First-principles data

Nb<sub>2</sub>V<sub>4</sub>O<sub>9</sub> [P1], (2-12)-oriented surface by r2SCAN meta-GGA => surface energy 1.44 J/m2
Sc<sub>3</sub>AsO<sub>6</sub> [P-1] by r²SCAN+rVV10 => calculated bandgap 4.11 eV
Zr<sub>3</sub>NbWMoB<sub>2</sub>N<sub>4</sub> [Amm2] by r2SCAN meta-GGA => E<sub>form</sub> -1.32 eV atom⁻¹
Ti<sub>2</sub>(CN<sub>2</sub>)N<sub>2</sub> [P-3m1] by r²SCAN+rVV10 => density 2.90 g/cm^3, formation energy ΔE<sub>cp</sub> relative to the most competing phases 301 meV atom⁻¹, cohesive energy 6.14 eV atom⁻¹
Ga<sub>2</sub>TaO<sub>5</sub> [I4/m] by r2SCAN meta-GGA => net magnetic moment μ 0.00 Bohr magnetons per atom
Ti<sub>2</sub>NiB<sub>3</sub> [Cmcm] by r2SCAN meta-GGA => average volume per atom 9.4 Å3/atom
YNb<sub>3</sub>O<sub>6</sub> [R32] by r2SCAN meta-GGA => net magnetic moment μ 0.00 Bohr magnetons per atom
Rb<sub>2</sub>W<sub>2</sub>O<sub>3</sub>(O<sub>2</sub>)<sub>4</sub>·3H<sub>2</sub>O [P-1] by HSE06 hybrid DFT => calculated bandgap 4.83 eV
Cs<sub>5</sub>Li<sub>3</sub>Al<sub>6</sub>TiF<sub>30</sub> [Cm] by derived from DFT (r²SCAN) => starting DFT (r2SCAN) gap for G0W0 1.57 eV
hexagonal Be<sub>3</sub>N<sub>2</sub> by r²SCAN+rVV10 => E<sub>form</sub> -1.23 eV atom⁻¹; vs measured: formation enthalpy = -136.5 kcal/mol, or -1.184 eV/atom (β, hexagonal, 298 K)
Li<sub>4</sub>CrNbW<sub>2</sub>O<sub>12</sub> [P1] by r²SCAN+U => largest site-resolved magnetic moment 2.39 μB, spontaneous magnetization 0.00 T, energy gain of the FM state over the most stable alternative spin configuration -4 meV per magnetic atom
SrCdInBi<sub>2</sub> [R-3m], (10-17)-oriented surface by r2SCAN meta-GGA => surface energy 0.31 J/m2
As9F [R3] by r²SCAN+rVV10 => net magnetic moment μ 0.00 Bohr magnetons per atom
RbScO<sub>2</sub> [R-3m] by r²SCAN+rVV10 => net magnetic moment μ 0.00 Bohr magnetons per atom
BaNi<sub>2</sub>O<sub>3</sub> [I4<sub>1</sub>/amd] by r²SCAN+U => net magnetic moment μ 0.00 Bohr magnetons per atom
Zr3Ta3Si2B [P-62m], (30-31) surface by r2SCAN meta-GGA => surface energy 2.55 J/m2